DFT results

formula	symmetry	system	theory	remark	result
trigonal VMg₂O₃	P3̄m1	temperature: 300	Boltzmann equation in the hybrid HSE06	without scattering by spins	mean phonon thermal conductivity at room temperature from Boltzmann transport with the HSE06 hybrid functional 29.35 W/m-K; phonon thermal conductivity κph in the direction where it is lowest, from the Boltzmann equation with HSE06 at room temperature 23.76 W/m-K; anisotropy factor κ_lat(max)/κ_lat(min) at room temperature from the BTE with the HSE06 hybrid functional 1.35
CdInPSe	R3m	temperature: 300	Boltzmann equation in the hybrid HSE06	-	mean phonon thermal conductivity at room temperature from Boltzmann transport with the HSE06 hybrid functional 12.31 W/m-K; phonon thermal conductivity κph in the direction where it is lowest, from the Boltzmann equation with HSE06 at room temperature 11.17 W/m-K; anisotropy factor κ_lat(max)/κ_lat(min) at room temperature from the BTE with the HSE06 hybrid functional 1.15; mode-averaged relative phonon linewidth ⟨Γ/ω⟩ (HSE06 + BTE, 300 K) 1.27 %; wave-like tunneling fraction of κL at room temperature from the Boltzmann transport equation with HSE06 0.42 %